Calculations on gaseous SbCl2(OtBu) (name: (tert-butoxo)dichloroantimony) with G0W0@ωB97X-D3(BJ)//ωB97X-D3(BJ) (remark: not checked against measurements) yield a binding energy of occupied level 14 (counted from the highest, with levels of like energy grouped) of 17.4 eV, a binding energy of occupied level 15 (counted from the highest, with levels of like energy grouped) of 19.5 eV, a binding energy of occupied level 16 (counted from the highest, with levels of like energy grouped) of 22.6 eV, a binding energy of occupied level 17 (counted from the highest, with levels of like energy grouped) of 24.5 eV, a binding energy of occupied level 18 (counted from the highest, with levels of like energy grouped) of 25.1 eV and a binding energy of occupied level 19 (counted from the highest, with levels of like energy grouped) of 25.3 eV. With G0W0@ωB97X-D3(BJ)//ωB97X-D3(BJ), we obtain for gaseous AlMe2(NEtMe) (name: (ethylmethylamido)dimethylaluminium) (remark: not checked against measurements) a binding energy of occupied level 14 (counted from the highest, with levels of like energy grouped) of 21.5 eV, a binding energy of occupied level 15 (counted from the highest, with levels of like energy grouped) of 21.8 eV, a binding energy of occupied level 16 (counted from the highest, with levels of like energy grouped) of 23.7 eV and a binding energy of occupied level 17 (counted from the highest, with levels of like energy grouped) of 27.2 eV. Calculations on gaseous ZnMe2(py) (name: dimethyl(pyridine)zinc) with G0W0@ωB97X-D3(BJ)//ωB97X-D3(BJ) (remark: not checked against measurements) yield a binding energy of occupied level 14 (counted from the highest, with levels of like energy grouped) of 15.2 eV, a binding energy of occupied level 15 (counted from the highest, with levels of like energy grouped) of 15.5 eV, a binding energy of occupied level 16 (counted from the highest, with levels of like energy grouped) of 15.5 eV, a binding energy of occupied level 17 (counted from the highest, with levels of like energy grouped) of 16.7 eV, a binding energy of occupied level 18 (counted from the highest, with levels of like energy grouped) of 16.8 eV and a binding energy of occupied level 19 (counted from the highest, with levels of like energy grouped) of 18.3 eV.